formula	symmetry	case	theory	remark	formation energy [eV]
S2 Se2 Sn1 Ti1	P3m1	neutral Ti vacancy defect (Vac_Ti) (site 2 of 2), 48-atom host supercell, chemical potentials taken from the elemental phases	r2SCAN+rVV10	doubtful: it includes the strain energy of another functional's geometry	6.08
Cd3 Te7 Zn4	R3m	neutral Cd vacancy defect (Vac_Cd) (site 3 of 3), 42-atom host supercell, chemical potentials taken from the elemental phases	PBEsol	-	2.07